Calculations on a neutral Hf-site vacancy in Ti2ZrHfN4 (#123) (32-atom supercell, referenced to the pure elements) with DFT (PBEsol) yield a formation enthalpy of 3.76 eV.

With DFT (r2SCAN), we obtain for a neutral In-site vacancy (site 2 of 3) in GaIn3As4 (#156) (32-atom supercell, referenced to the pure elements) (remark: doubtful) a formation enthalpy of 3.66 eV.

Calculations on a neutral O-site vacancy (site 4 of 6) in Zn4CdMgO6 (#6) (24-atom supercell, referenced to the pure elements) with DFT-LDA (remark: doubtful: it includes the strain energy of another functional's geometry) yield a formation enthalpy of 2.96 eV.

Calculations on a neutral Zn-site vacancy (site 2 of 2) in Zn2IrTa (#119) (32-atom supercell, referenced to the pure elements) with hybrid DFT (HSE06) (remark: doubtful: it includes the strain energy of another functional's geometry) yield a formation enthalpy of 0.73 eV.

Calculations on a neutral Cu interstitial in Ge2Si5C5Sn2 (R3m) (42-atom cell, from the pure elements) with SevenNet-l3i5 (machine-learned potential) yield a formation enthalpy of 1.43 eV.

With DFT (PBEsol), we obtain for a neutral N-site vacancy (site 2 of 3) in Hf2Ti3C2N3 (#44) (50-atom supercell, referenced to the pure elements) a formation enthalpy of 2.70 eV.

Calculations on a neutral Hf-site vacancy (site 1 of 4) in TiNb2Hf4C7 (#44) (28-atom supercell, referenced to the pure elements) with SevenNet-0 (machine-learned potential) yield a formation enthalpy of 6.49 eV.

With DFT (r2SCAN), we obtain for neutral interstitial Li in spinel MnSc2S4 (28-atom supercell, referenced to the pure elements) (remark: not the ground state) a formation enthalpy of -0.44 eV.

Calculations on a neutral Sr vacancy (next to 2 Pd and 4 Zn) in Sr4PdZn3 (Pmm2) (32-atom cell, from the pure elements) with hybrid DFT (HSE06) (remark: doubtful: it includes the strain energy of another functional's geometry) yield a formation enthalpy of 1.66 eV.

With AM05, we obtain for a neutral Ir-site vacancy in Al9Cu2Ir (#123) (48-atom supercell, referenced to the pure elements) (remark: doubtful: it includes the strain energy of another functional's geometry) a formation enthalpy of 2.61 eV.

Calculations on a neutral Ca-site vacancy in Rh2CaGeP (#107) (25-atom supercell, referenced to the pure elements) with MACE-MPA-0 (machine-learned potential) yield a formation enthalpy of 2.89 eV.

With optB88-vdW, we obtain for the neutral In self-interstitial in Al3InAs3Sb (#160) (32-atom supercell, referenced to the pure elements) (remark: doubtful: it includes the strain energy of another functional's geometry) a formation enthalpy of 3.55 eV.